DFT results

Compound; Space group; Theory; Remark; Calculated binding energy of the exciton associated with the optical gap [eV]
InGaS3; P61; the Wannier-Mott model (on r2SCAN's masses and permittivity); by the Wannier-Mott model; 0.10
defect chalcopyrite Ga2ZnSe4; -; the Wannier-Mott model (on r2SCAN's masses and permittivity); by the Wannier-Mott model; 0.03
BaSi2As2; P4_2mc, tetragonal; the Wannier-Mott model (on r2SCAN's masses and permittivity); by the Wannier-Mott model; 0.02
Al5In4Be4LiSi6N20; Pc, monoclinic; the Wannier-Mott model (on r2SCAN's masses and permittivity); by the Wannier-Mott model; 0.19
Zr2Cd3CaNa4O10; P1, triclinic; the Wannier-Mott model (on r2SCAN's masses and permittivity); by the Wannier-Mott model; 0.34
SnInLiP2S; Pca2_1, orthorhombic; the Wannier-Mott model (on r2SCAN's masses and permittivity); by the Wannier-Mott model; 0.04
PbCaO3; Pnma, orthorhombic; the Wannier-Mott model (on r2SCAN's masses and permittivity); by the Wannier-Mott model; 0.15